{"formula": "Hf3GeO", "sg": "Cmcm", "case": "+2.4% uniaxial strain along [100]", "xc": "GGA-PBEsol", "power reflection coefficient at 589 nm [%]": 49.31, "refractive index at 589 nm": 3.133, "refractive index at 193 nm": 1.787, "optical constant k at λ = 193 nm": 1.938}
{"formula": "ZnIn2SnSb4", "sg": "#25", "xc": "GGA-PBEsol", "power reflection coefficient at 589 nm [%]": 41.81, "refractive index at 589 nm": 3.925, "optical constant k at λ = 589 nm": 1.651, "refractive index at 193 nm": 0.707, "optical constant k at λ = 193 nm": 2.015}
{"formula": "CoNbO3", "sg": "#148", "xc": "GGA-PBEsol", "remark": "not the ground state", "power reflection coefficient at 589 nm [%]": 44.82, "refractive index at 589 nm": 2.566, "optical constant k at λ = 589 nm": 2.426, "refractive index at 193 nm": 1.946, "optical constant k at λ = 193 nm": 1.454}
{"formula": "CaHgGe", "sg": "#194", "xc": "r²SCAN", "power reflection coefficient at 589 nm [%]": 57.04, "refractive index at 589 nm": 4.227, "optical constant k at λ = 589 nm": 3.469, "refractive index at 193 nm": 1.113, "optical constant k at λ = 193 nm": 1.914}